{"formula": "RbLiZnF6", "sg": "P312", "case": "uniaxially strained by -1.5% along [0001]", "xc": "PET-OMAD-S (machine-learned potential)", "volume [Å³/atom]": 15}